Computed values

α-cristobalite SiO2(101) with 4.9 single silanols per nm², C atom (in CHFeO2; bonded to H and 2 O) of the adsorbed product of the step O-Fe(C5H5)* + HCOOH → O-Fe(O2CH)* + CpH (earlier: FeCp2 binds at O-H and loses Cp as CpH), coverage 0.61 per nm² by PBEsol ΔSCF on r2SCAN+rVV10 geometries (remark: not checked against measurements; the product may have lower forms; less sure, as electrons probably drifted into a level that the hole pulls down) -> core-level C 1s binding-energy shift (relative to C bonded to H and 2 O in gaseous HCOOH) -1.72 eV
substitutional chlorine impurity (Cl_O) in amorphous In-Ga-Zn-O of composition In:Ga:Zn = 1:1:4, O site originally coordinated by two Zn (1.91, 1.92 Å) and one In (2.08 Å), Fermi level at the CBM, referenced to ½Cl$_{2}$ and ½O$_{2}$ by DD-PBE0 (remark: a learned potential made the glass; not checked against measurements; one site in one model; includes a lasting rearrangement of the glass) -> formation energy (charge +1) 0.86 eV
monoclinic zirconia, substitutional nitrogen impurity at the oxygen site, O site surrounded by 3 Zr atoms averaging 2.09 Å away, m$_{tot}$(q = +4) = 1 μB, m$_{tot}$(q = +3) = 0 μB, q = +3 not in its ground-state configuration by r2SCAN (remark: it has rearranged away from the named sites; one charge is never the lowest (negative U); such values missed their lab check) -> effective phonon energy (charge +4, along the +4/+3 configuration coordinate) 35 meV, relaxation energy (charge +3, from the geometry of charge +4) 1.63 eV, Huang Rhys factor (charge +3, from the geometry of charge +4) 30, effective phonon energy (charge +3, along the +4/+3 configuration coordinate) 51 meV, emission width at 0 K (electron capture at charge +4) 0.52 eV
hydrogenated amorphous silicon carbide (SiC:H) with 42% H (modelled as Si40C44H60), reaction Si-C + HCl → Si-Cl + H-C of one molecule with one Si-C bond, at one 1.9 Å bond picked for a low transition state, with the attacked Si bonded to 4 C, and the leaving C to 4 Si at angles of 84°, 104° and 136° to the bond by r2SCAN+rVV10 (remark: the glass is a bond-switching model; the highest of 2 saddles; rough, as the saddle's unstable mode wasn't resolved) -> zero-point correction to the transition-state energy (relative to the free gas and the empty glass) 0.09 eV
fluorinated (001) surface of monoclinic HfO$_{2}$ with a bridging F coverage of 7.6 nm⁻², surface Hf atom (bonded to 4 O and 2 F, and to Cl of the adsorbate; 1.0 Å below the adsorbate-free surface's top heavy atom) beside intact adsorbed ZrCl4, adsorbed at an areal density of 0.95/nm² by r2SCAN ΔSCF on r2SCAN+rVV10 geometries (remark: its lab check passed, but had no case like this; one of several forms of this termination; the surface is metastable, as it has a lower form; its calibration, in a metal, may not carry over; less sure for a transition metal in a compound) -> core-level Hf 4f7/2 binding energy (from the vacuum level of the adsorbate-free surface, calibrated to one measured line) 22.61 eV
H interstitial near the amorphous HfO$_{2}$/monolayer WSe$_{2}$ interface, 5.3 Å into the amorphous HfO2 from interface 1, bonded to 1 O at charge +1, bonded to 3 Hf at charge -1, Fermi level at the VBM of monolayer WSe2, against H2 molecules by r2SCAN+rVV10 (remark: one site in one model; not checked against measurements) -> formation energy (charge 0) 2.42 eV, formation energy (charge -1) 2.16 eV
cyclo[CH(SiH$_{2}$)CHCHCHCH](ads) → cyclo[CH(SiH)CHCHCHCH](ads) + H(ads) over Si-terminated Mo$_{5}$Si$_{3}$ (110) by RPBE//rev-vdW-DF2 (remark: not checked against measurements) -> reaction energy (each species adsorbed separately) -0.13 eV
extra Pt atom in OSG (SiCOH) in which one quarter of the bridges are CH$_{2}$, charge q = +1, E$_{F}$ − E$_{VBM}$ = E$_{g}$/2, mean of the per-cell minimum-energy sites by PBEsol on r2SCAN geometries (remark: not checked against measurements; the glass is a bond-switching model) -> solution energy (against bulk Pt) 4.40 eV, solution energy (against a free Pt atom) -2.01 eV